When I substituting for Se in Ni5InSe (space group P4/mmm) (1 in 4) is calculated with r2SCAN meta-GGA, the substitution energy is 2.2 eV.
When Sn substituting for W in hP12-WB2 (space group P63/mmc) (1 in 16) is calculated with r2SCAN+rVV10, the substitution energy is 5.5 eV.
We ran r2SCAN meta-GGA on Pb_Sn in L12 Pd3Sn (space group Pm-3m) (substituted fraction x = 1/8) and found that its substitution energy is 0.7 eV.
We ran DFT (PBEsol) on Mo_Si in A15 Nb3Si (substituted fraction x = 1/8) and found that its substitution energy is 1.1 eV.
When Pb_Na in F6 Na2 Sn1 (space group P-31m) (substituted fraction x = 1/6) is calculated with HSE06 hybrid DFT (remark: doubtful: it includes the strain energy of another functional's geometry), the substitution energy is 4.6 eV.
We ran r2SCAN meta-GGA on Li substituting for Al in Pt3Al (space group P4/mbm) (1 in 8) (remark: doubtful) and found that its substitution energy is 1.3 eV.
We ran r2SCAN meta-GGA on Be substituting for Fe in LiLa2FeO6 (space group R-3) (1 in 4) (remark: not the ground state; doubtful) and found that its substitution energy is 3.1 eV.
When Cd_Al in ordered ZrIn0.5Al0.5 (space group I4/mmm) (substituted fraction x = 1/8) is calculated with r2SCAN meta-GGA, the substitution energy is 0.5 eV.